First-principles data

TlTaO3 [#227] was studied in r2SCAN meta-GGA, where its computed bandgap energy equals 0.58 eV.

zinc-blende MgSe [#216] (-1.5% biaxial strain in the (001) plane) was studied in HSE06 hybrid DFT, where its computed bandgap energy equals 3.65 eV. Experiment gives unstrained MgSe (zincblende, F-43m) a band gap of 4.0 eV.